Simulation summary

harmonic transition-state theory on r2SCAN+rVV10//rev-vdW-DF2 run on elementary step SiH2N(CH3)2* → N(CH3)2* + SiH2* over Mo/Si-terminated MoSi2(110) (tetragonal phase) (remark: the same calculation in rev-vdW-DF2 missed its lab check on barriers) finished: log10 of the forward rate constant in s⁻¹ at 200 °C = 6.8, log10 of the forward rate constant in s⁻¹ at 300 °C = 7.8, log10 of the forward rate constant in s⁻¹ at 400 °C = 8.5, log10 k_b (s⁻¹ per site, unit coverages) at 300 °C = 5.9
harmonic transition-state theory on optB88-vdW//rev-vdW-DF2 run on reaction Rh(EtCp)(cod)* → Rh(cod)* + (EtCp)* on Rh(111) precovered with 10.2 H per nm², 1.57 nm² cell, cod: 1,5-cyclooctadiene (remark: the same calculation in rev-vdW-DF2 missed its lab check on clean surfaces' barriers; the path may rise further; only an estimate, as no saddle converged; may be too fast, as any rise to the separated fragments isn't counted) finished: log10 of the forward rate constant in s⁻¹ at 200 °C = 7.0, log10 of the forward rate constant in s⁻¹ at 300 °C = 7.9, log10 of the forward rate constant in s⁻¹ at 400 °C = 8.5
harmonic transition-state theory on RPBE//rev-vdW-DF2 run on Ir(cyclo[CH2CHCHCHCHCH])(EtCp)* ⟶ Ir(EtCp)* + cyclo[CH2CHCHCHCHCH]* over iridium(100) (remark: an adsorbate's ring lies on the surface, and has nearly left its metal) finished: log10 of the forward rate constant in s⁻¹ at 200 °C = 3.2, log10 of the forward rate constant in s⁻¹ at 300 °C = 4.9, log10 of the forward rate constant in s⁻¹ at 400 °C = 6.1
harmonic transition-state theory on rev-vdW-DF2 run on reaction Ru(dmbd)(CO)3* → Ru(CH3C(CH2)C(CH2)CH2)(CO)3* + H* on Ru(10-15), dmbd: 2,3-dimethylbutadiene (remark: this method missed its lab check on barriers; it probably has a faster way to split) finished: log10 of the forward rate constant in s⁻¹ at 200 °C = 9.3, log10 of the forward rate constant in s⁻¹ at 300 °C = 9.9, log10 of the forward rate constant in s⁻¹ at 400 °C = 10.3, log10 k_b (s⁻¹ per site, unit coverages) at 300 °C = 6.7
harmonic transition-state theory on optB88-vdW//rev-vdW-DF2 run on loss of one F atom from adsorbed PtF4 to the Pt(111) surface, leaving PtF3* and F* (remark: the same calculation in rev-vdW-DF2 missed its lab check on barriers) finished: log10 of the forward rate constant in s⁻¹ at 200 °C = 5.6, log10 of the forward rate constant in s⁻¹ at 300 °C = 6.9, log10 of the forward rate constant in s⁻¹ at 400 °C = 7.8, log10 k_b (s⁻¹ per site, unit coverages) at 300 °C = 6.7
harmonic transition-state theory on optB88-vdW//rev-vdW-DF2 run on reaction CNH* → NH* + C* on Al/Cu-terminated θ-CuAl2(101) (remark: the same calculation in rev-vdW-DF2 missed its lab check on barriers) finished: log10 of the forward rate constant in s⁻¹ at 200 °C = 3.7, log10 of the forward rate constant in s⁻¹ at 300 °C = 5.4, log10 of the forward rate constant in s⁻¹ at 400 °C = 6.5
harmonic transition-state theory on optB88-vdW//rev-vdW-DF2 run on *CH3CH2OH → *CH3CHOH + *H on Mo(110) predosed with iodine to 5.3 atoms nm⁻², 1.12 nm² cell (remark: the same calculation in rev-vdW-DF2 missed its lab check on clean surfaces' barriers; the layer rearranges into a higher form than its reference, and a lower one may exist; the barrier may be too high, as the path starts above the reactants' lowest state) finished: log10 of the forward rate constant in s⁻¹ at 200 °C = 1.0, log10 of the forward rate constant in s⁻¹ at 300 °C = 2.9, log10 of the forward rate constant in s⁻¹ at 400 °C = 4.3, log10 k_b (s⁻¹ per site, unit coverages) at 300 °C = 6.8
harmonic transition-state theory on r2SCAN+rVV10//rev-vdW-DF2 run on reaction Ni(iPr-amd)* + H* → Ni* + HiPr-amd* on Al-terminated NiAl(100), HiPr-amd: N,N'-diisopropylacetamidine, iPr-amd: N,N'-diisopropylacetamidinate (remark: the same calculation in rev-vdW-DF2 missed its lab check on barriers) finished: log10 k_fwd (s⁻¹ per site, unit coverages) at 200 °C = -1.8, log10 k_fwd (s⁻¹ per site, unit coverages) at 300 °C = 0.8, log10 k_fwd (s⁻¹ per site, unit coverages) at 400 °C = 2.7, log10 k_b (s⁻¹ per site, unit coverages) at 300 °C = 5.6
harmonic transition-state theory on optB88-vdW//rev-vdW-DF2 run on reaction Ni(CH2CHCH2)(Cp)* → Ni(CH2CHCH2)* + (Cp)* on Ni-terminated δ-Ni2Si(100) (axes b < a < c) precovered with 5.7 CH3 per nm², 1.05 nm² cell (remark: the same calculation in rev-vdW-DF2 missed its lab check on clean surfaces' barriers; the layer rearranges into a higher form than its reference, and a lower one may exist; no saddle, and the path may rise further; may be too fast, as any rise to the separated fragments isn't counted) finished: log10 of the forward rate constant in s⁻¹ at 200 °C = 5.4, log10 of the forward rate constant in s⁻¹ at 300 °C = 6.7, log10 of the forward rate constant in s⁻¹ at 400 °C = 7.6
harmonic transition-state theory on rev-vdW-DF2 run on cleavage of CF2C(O)CHC(CF3)O* into CF3C(O)CHC(CF)O* and F* on Al/Cu-terminated η2-CuAl(001) (setting with b shortest and a longest) (remark: this method missed its lab check on barriers; no saddle, as the path falls straight to the products) finished: log10 of the forward rate constant in s⁻¹ at 200 °C = 12.2, log10 of the forward rate constant in s⁻¹ at 300 °C = 12.3, log10 of the forward rate constant in s⁻¹ at 400 °C = 12.4, log10 k_b (s⁻¹ per site, unit coverages) at 300 °C = -4.2
harmonic transition-state theory on rev-vdW-DF2 run on dissociation of Al(CH3)2Cl* into Al(CH3)Cl* and CH3* on the Al-terminated Al3Ta(110) slab precovered by N(CH3)2 at 3.6 per nm², 1.4 nm² cell (remark: this method missed its lab check on clean surfaces' barriers; the layer rearranges into a higher form than its reference, and a lower one may exist; may be too fast, as any rise to the separated fragments isn't counted) finished: log10 of the forward rate constant in s⁻¹ at 200 °C = 7.1, log10 of the forward rate constant in s⁻¹ at 300 °C = 8.2, log10 of the forward rate constant in s⁻¹ at 400 °C = 9.0, common logarithm of the reaction probability per surface collision from the gas phase at 300 °C, layer blocking not included = -5.8
harmonic transition-state theory on RPBE//rev-vdW-DF2 run on the reaction CH3CCH* → CH2CCH* + H* on Co/Si-terminated CoSi2(110) finished: log10 of the forward rate constant in s⁻¹ at 200 °C = 0.6, log10 of the forward rate constant in s⁻¹ at 300 °C = 2.7, log10 of the forward rate constant in s⁻¹ at 400 °C = 4.3, log10 k_b (s⁻¹ per site, unit coverages) at 300 °C = 8.8, log₁₀ of the surface reaction probability per collision from the gas phase at 300 °C = -1.0
harmonic transition-state theory on optB88-vdW//rev-vdW-DF2 run on SiH3CH3* dissociation into SiH2CH3* and H* on Si-terminated NbSi2(10-12) with 16.3 preadsorbed F atoms per nm², 1.53 nm² cell (remark: the same calculation in rev-vdW-DF2 missed its lab check on clean surfaces' barriers; the surface itself rearranges; it may split as it lands; the layer has a lower arrangement that the search missed; the layer rearranges into a higher form than its reference, and a lower one may exist; may include a further rebuilding of the surface) finished: log10 of the forward rate constant in s⁻¹ at 200 °C = -6.0, log10 of the forward rate constant in s⁻¹ at 300 °C = -3.0, log10 of the forward rate constant in s⁻¹ at 400 °C = -0.8
harmonic transition-state theory on r2SCAN+rVV10//rev-vdW-DF2 run on bond scission in SiH3CH3* giving CH3* and SiH3* on the Si-terminated (110) facet of Mo3Si bearing 8.9 Si adatoms per nm², 1.35 nm² cell (remark: the same calculation in rev-vdW-DF2 missed its lab check on clean surfaces' barriers; the surface itself rearranges) finished: log10 of the forward rate constant in s⁻¹ at 200 °C = -3.1, log10 of the forward rate constant in s⁻¹ at 300 °C = -0.8, log10 of the forward rate constant in s⁻¹ at 400 °C = 0.8, log10 k_b (s⁻¹ per site, unit coverages) at 300 °C = -10.7, log₁₀ of the surface reaction probability per collision from the gas phase at 300 °C = -12.5
harmonic transition-state theory on optB88-vdW//rev-vdW-DF2 run on the reaction CH3NC(CH3)NCH2* → CH3NC(CH3)N* + CH2* on Sc/Si-terminated ScSi(010) (axes c < a < b) (remark: the same calculation in rev-vdW-DF2 missed its lab check on barriers) finished: log10 of the forward rate constant in s⁻¹ at 200 °C = 1.4, log10 of the forward rate constant in s⁻¹ at 300 °C = 3.6, log10 of the forward rate constant in s⁻¹ at 400 °C = 5.1, log10 k_b (s⁻¹ per site, unit coverages) at 300 °C = 0.5, log₁₀ of the surface reaction probability per collision from the gas phase at 300 °C = 0.0
harmonic transition-state theory on RPBE//rev-vdW-DF2 run on chlorine transfer to the surface (SiH2Cl2* → SiH2Cl* + Cl*) on Si-terminated C54-TiSi2(111) with an initial F adatom density of 15.4 nm⁻², 1.36 nm² cell (remark: the surface itself rearranges; the layer rearranges into a lower form than its reference; the layer has a lower arrangement that the search missed; counts from the reactant's rearranged layer; may include a further rebuilding of the surface; the reactant is unbound in this method, so this means little) finished: log10 of the forward rate constant in s⁻¹ at 200 °C = -18.1, log10 of the forward rate constant in s⁻¹ at 300 °C = -13.0, log10 of the forward rate constant in s⁻¹ at 400 °C = -9.4
harmonic transition-state theory on RPBE//rev-vdW-DF2 run on the reaction SiCH3* + H* → CH4* + Si* on Si-terminated HfSi(210) (axes b < c < a) (remark: a lower path, on which other bonds change too, may exist) finished: log10 k_fwd (s⁻¹ per site, unit coverages) at 200 °C = -6.3, log10 k_fwd (s⁻¹ per site, unit coverages) at 300 °C = -2.9, log10 k_fwd (s⁻¹ per site, unit coverages) at 400 °C = -0.5, log10 k_b (s⁻¹ per site, unit coverages) at 300 °C = -6.7
harmonic transition-state theory on RPBE//rev-vdW-DF2 run on reaction Ru(chd)(CO)3* → Ru(chd)(CO)2* + CO* on Al-terminated RuAl(100) precovered with 6.2 CH3 per nm², 1.61 nm² cell, chd: 1,3-cyclohexadiene (remark: may be too fast, as any rise to the separated fragments isn't counted; the reactant is unbound in this method, so this means little) finished: log10 of the forward rate constant in s⁻¹ at 200 °C = -30.2, log10 of the forward rate constant in s⁻¹ at 300 °C = -23.2, log10 of the forward rate constant in s⁻¹ at 400 °C = -18.2
harmonic transition-state theory on optB88-vdW//rev-vdW-DF2 run on reaction Zr(CH3)2* + H* → Zr(CH3)* + CH4* on Si-terminated ZrSi2(021) (axes c < a < b) (remark: the same calculation in rev-vdW-DF2 missed its lab check on barriers; the saddle is only one stage's, and another may be higher; DFT didn't follow the whole path) finished: log10 k_fwd (s⁻¹ per site, unit coverages) at 200 °C = 1.7, log10 k_fwd (s⁻¹ per site, unit coverages) at 300 °C = 3.8, log10 k_fwd (s⁻¹ per site, unit coverages) at 400 °C = 5.3, log10 k_b (s⁻¹ per site, unit coverages) at 300 °C = 1.8
harmonic transition-state theory on r2SCAN+rVV10//rev-vdW-DF2 run on reaction HI* → H* + I* on Si-terminated MnP-type RhSi(011) (axes b < a < c) precovered with 8.8 I per nm², 1.58 nm² cell (remark: the same calculation in rev-vdW-DF2 missed its lab check on clean surfaces' barriers; the barrier may be too high, as the path starts above the reactants' lowest state; the barrier may be too low, as DFT didn't follow the whole path) finished: log10 of the forward rate constant in s⁻¹ at 200 °C = -1.0, log10 of the forward rate constant in s⁻¹ at 300 °C = 1.2, log10 of the forward rate constant in s⁻¹ at 400 °C = 2.8, common logarithm of the reaction probability per surface collision from the gas phase at 300 °C, layer blocking not included = -10.6
harmonic transition-state theory on optB88-vdW//rev-vdW-DF2 run on reaction WCl* → W* + Cl* on Si-terminated tetragonal WSi2(112) precovered with 12.1 Si per nm², 1.24 nm² cell (remark: the same calculation in rev-vdW-DF2 missed its lab check on clean surfaces' barriers; the surface itself rearranges) finished: log10 of the forward rate constant in s⁻¹ at 200 °C = 7.5, log10 of the forward rate constant in s⁻¹ at 300 °C = 8.4, log10 of the forward rate constant in s⁻¹ at 400 °C = 9.0
harmonic transition-state theory on RPBE//rev-vdW-DF2 run on bond scission in Rh(CH2CHCH2)(CO)2* to give Rh(CH2CHCH2)(CO)* and CO* on the RhAl(110) slab terminated by Al and Rh and precovered with rhodium at 15.8 atoms/nm², 1.01 nm² cell (remark: it may split as it lands; may be too fast, as any rise to the separated fragments isn't counted) finished: log10 of the forward rate constant in s⁻¹ at 200 °C = 13.0, log10 of the forward rate constant in s⁻¹ at 300 °C = 13.1, log10 of the forward rate constant in s⁻¹ at 400 °C = 13.1
harmonic transition-state theory on r2SCAN+rVV10//rev-vdW-DF2 run on reaction Sc(N(CH3)2)3* → Sc(N(CH3)2)2* + N(CH3)2* on Al/Sc-terminated Al3Sc(111) precovered with 3.4 CH3CH(CH2)CH3 per nm², 2.03 nm² cell (remark: the same calculation in rev-vdW-DF2 missed its lab check on clean surfaces' barriers; the saddle has no imaginary mode on a rigid slab; may be too fast, as any rise to the separated fragments isn't counted) finished: log10 of the forward rate constant in s⁻¹ at 200 °C = -4.1, log10 of the forward rate constant in s⁻¹ at 300 °C = -1.8, log10 of the forward rate constant in s⁻¹ at 400 °C = -0.3, common logarithm of the reaction probability per surface collision from the gas phase at 300 °C, layer blocking not included = -12.2
harmonic transition-state theory on rev-vdW-DF2 run on SiH2I2* → SiH2I* + I* step on NiSi(111) with Ni/Si termination and a dmap precoverage of 1.9 nm⁻², 1.54 nm² cell, dmap: 1-dimethylamino-2-propoxide (remark: this method missed its lab check on clean surfaces' barriers; the layer has a lower arrangement that the search missed) finished: log10 of the forward rate constant in s⁻¹ at 200 °C = 10.2, log10 of the forward rate constant in s⁻¹ at 300 °C = 10.6, log10 of the forward rate constant in s⁻¹ at 400 °C = 10.8, log10 k_b (s⁻¹ per site, unit coverages) at 300 °C = -2.0, common logarithm of the reaction probability per surface collision from the gas phase at 300 °C, layer blocking not included = 0.0